| crystal | symmetry | case | theory | result |
|---|---|---|---|---|
| disodium hexafluoroiridate (Na2IrF6) | P-31m, No. 162 | +1% biaxial strain in the (0001) plane, other dimensions held | PBEsol | electronic DOS in a window of about ±0.2 eV centered on the Fermi energy 0.841 states/eV per atom; spin polarization near EF -98.07 %; highest spin moment of any atom 0.554 μB; E_strain 0.794 meV atom⁻¹; average in-plane stress (σxx + σyy)/2 (tensile > 0) 0.890 GPa |
| Ca2TaZrO6 | R3 | - | PBEsol | electronic DOS in a window of about ±0.2 eV centered on the Fermi energy 0.292 states/eV per atom |
| NiCu3O6 | Cmmm, No. 65 | - | vdW-DF | electronic DOS in a window of about ±0.2 eV centered on the Fermi energy 0.724 states/eV per atom; spin polarization near EF 9.61 %; highest spin moment of any atom 0.787 μB |
| CaAuO2 | Cmmm, No. 65 | - | r2SCAN | electronic DOS in a window of about ±0.2 eV centered on the Fermi energy 0.042 states/eV per atom; G_Hill 43.84 GPa; modulus of elasticity (Hill average) 116.7 GPa; Voigt-Reuss-Hill Poisson ratio ν_VRH 0.331; aggregate compressional wave velocity VP 4.645 km/s; vt (polycrystal) 2.336 km/s |